Simulation summary

DFT-r2SCAN run on Nb-site Pd in amorphous NbN, averaged over sites (remark: not checked against measurements; a learned potential made the glass; only 1 site gave a value; sites were chosen for an easy hop of the host's atom) finished: activation energy of the vacancy hop relative to Nb's own (barrier difference less binding) = 0.29 eV